{"compound": "Li₃HTeO₄", "space_group": "P2₁/m", "method": "DSH+SOC", "calculated widest gap in the density of states around EF [eV]": 6.791, "calculated occupied-unoccupied gap [eV]": 6.791}
{"compound": "Mg₃MoO₆", "space_group": "R3", "system": "neutral antisite Mg on the Mo sublattice, 70-atom cell", "method": "r2SCAN", "total magnetization of the cell [μ_B]": 4, "highest spin moment of any atom [μ_B]": 0.547}
{"compound": "Nb₄V₂Mo₃", "space_group": "P3̄m1", "system": "(101̄0) surface, 7.8 Å film", "method": "MS-B86bl", "D(E) averaged from about 0.2 eV below to about 0.2 eV above EF [states/eV per atom]": 1.085}
{"compound": "RuPtAl₄", "space_group": "R3̄m", "method": "HSE06", "D(E) averaged from about 0.4 eV below to about 0.4 eV above EF [states/eV per atom]": 0.379}
{"compound": "CsIF", "space_group": "I4/mmm", "system": "(101) surface, 8.5 Å film", "method": "HSE06", "E_vac − E_CBM [eV]": 2.19}
{"compound": "La₂ScGe₂", "space_group": "P4/mbm", "system": "(100) surface, 11.2 Å film", "method": "HISS+SOC", "calculated bandgap [eV]": 0.00}
{"compound": "MgCdZn₃Te₅", "space_group": "Imm2", "system": "(010) surface, 8.8 Å film", "method": "HSE06", "calculated bandgap [eV]": 2.63}
{"compound": "Y₃ScIn₄", "space_group": "P4/mmm", "system": "(110) surface, 12.9 Å film", "method": "AM05", "remark": "doubtful: it includes the strain energy of another functional's geometry", "surface formation energy [J m⁻²]": 1.07}
{"compound": "CaLa₂Se₄", "space_group": "P2/m", "system": "Na incorporated on the Ca sublattice, 1 in 4", "method": "r2SCAN", "substitution energy E_sub [eV]": 3.02}
{"compound": "Ca2Ta2O7", "space_group": "C2/m", "system": "(110) surface, 16.3 Å film", "method": "PBEsol", "calculated minimum direct band gap [eV]": 4.063}
{"compound": "CoPt₂Ni₂", "space_group": "I4mm", "system": "neutral Pt vacancy defect (next to 4 Co, 4 Ni and 4 Pt), 25-atom cell", "method": "r2SCAN", "D(E) averaged from about 0.4 eV below to about 0.4 eV above EF [states/eV per atom]": 0.993, "spin polarization near the Fermi level [%]": -63.44, "total magnetization of the cell [μ_B]": 21.36, "highest spin moment of any atom [μ_B]": 2.164}
{"compound": "Zr2PtPdGa2", "space_group": "P-6m2", "method": "PBEsol", "bulk elastic modulus [GPa]": 155}